Computed values

r2SCAN predicts that the (11$\bar{2}$0) face of trigonal B$_{4}$N$_{2}$PAs in P3m1 (7.4-Å-thick slab) (remark: doubtful: the cells may differ in a second way, such as a distortion that only some of them made, so their differences needn't come from the stated change) has an electron affinity of 3.79 eV.
PW91 gives the (010) face of orthorhombic IrCuGe$_{2}$ in Pnnm (9.8-Å-thick slab) (remark: doubtful: it includes the strain energy of another functional's geometry) a surface energy of 1.15 J/m².
SCAN predicts that the (001) surface of MnP-type PtGe in Pnma (6.2 Å film) has a work function of 4.86 eV.
PET-OMAD-S+D3(BJ) (machine-learned potential) gives trigonal CdPbSeTe in P3m1 a volume of 35.7 Å³ per atom.
PBE gives rhombohedral SnGeSeTe in R3m a lattice constant a of 4.232 Å and a lattice constant c of 22.21 Å.
r2SCAN predicts that the (110) face of beta-LiPb in Pm$\bar{3}$m (12.6-Å-thick slab) (remark: doubtful) has a density of states within about 0.2 eV of the Fermi level of 0.253 states/eV per atom.
r2SCAN predicts that a neutral O interstitial in TaNbCN in Pmm2 (32-atom cell, from the pure elements) has a formation energy of -0.38 eV.
AM05 gives a neutral Sr vacancy in SrAl4 in I4/mmm (25-atom cell, Sr-rich) a formation energy of 2.82 eV.
PBEsol predicts that the (100) face of tetragonal SrSnP in P4/nmm (8.6-Å-thick slab) has a work function of 3.40 eV.
AM05 gives a (110) film of Ca (about 14 Å thick) a theoretical band gap of 0.00 eV.
LDA predicts that B2 MnPd (remark: not the ground state) has a magnetic moment of 2.14 μB per atom.
GFN1-xTB (tight binding) gives B$_\text{Ge}$ (site 10 of 11) in trigonal SnGe$_{11}$ in P3m1 (on 1 of 44 sublattice sites) a theoretical gap between filled and empty levels of 0.000 eV.
HSE06 predicts that trigonal SiGe in P3m1 has a theoretical band gap of 1.05 eV. Experiment gives Si0.5Ge0.5 (alloy, amorphous) an optical gap of 1.43 eV (film, hydrogenated a-Si,Ge:H, about 50 at.% Ge, magnetron sputtered, Tauc plot).
PBEsol gives the (010) face of orthorhombic Pd$_{2}$SiGe in Pmc2$_{1}$ (12.3-Å-thick slab) a density of states within about 0.2 eV of the Fermi level of 0.422 states/eV per atom.
PBE gives the (110) surface of Fe2CuNi in P4/mmm (3.6 Å film) a work function of 4.49 eV.
PBE+D3(BJ) predicts that the (10$\bar{1}$0) face of wurtzite zinc oxide (8.5-Å-thick slab) has a theoretical band gap of 1.03 eV. In experiments on bulk ZnO (P63mc), the band gap is 3.35 eV (300 K).
LDA gives hexagonal Ti$_{3}$Pt$_{3}$GeSi$_{2}$ in P$\bar{6}$2m (remark: doubtful: it includes the strain energy of another functional's geometry) a formation energy of -0.94 eV per atom.
r²SCAN+D3(BJ)-ATM predicts that Ga$_\text{i}$[0] in orthorhombic InGa$_{3}$Sb$_{4}$ in Amm2 (32-atom cell, chemical potentials of the pure elements) (remark: doubtful) has a formation energy of 1.83 eV.
HSE06+D3(BJ) predicts that Se$_\text{I}$ (4-fold site) in hexagonal barium iodide in P$\bar{6}$2m (dopant: Se, 16.7%) has a theoretical widest gap near the Fermi level of 1.874 eV, a theoretical gap between filled and empty levels of 1.466 eV, a net spin moment of the cell of 1 μB and a largest spin moment on one atom of 0.394 μB.
r2SCAN gives the (100) face of orthorhombic TiPtGe$_{2}$ in Pmn2$_{1}$ (3.7-Å-thick slab) (remark: doubtful: it includes the strain energy of another functional's geometry) a surface energy of 1.32 J/m².
PBE predicts that a sheet of Na2ReBr6 (remark: doubtful: it includes the strain energy of another functional's geometry) has a formation energy of -0.95 eV per atom.
r2SCAN predicts that Mo$_\text{Ta}$ in cubic TaV$_{4}$Cr in F$\bar{4}$3m (on 1 of 4 sublattice sites) has a density of states within about 0.4 eV of the Fermi level of 0.601 states/eV per atom.
PBEsol gives a (001) film of Fe (about 9 Å thick, with Cu for the outermost Fe) a density of states within about 0.2 eV of the Fermi level of 0.813 states/eV per atom, a spin polarisation near the Fermi level of -41.38 % and a largest spin moment on one atom of 2.415 μB.
r2SCAN gives the (100) face of tetragonal LaRhGe$_{3}$ in I4mm (4.5-Å-thick slab) (remark: doubtful: it includes the strain energy of another functional's geometry) a surface energy of 1.09 J/m².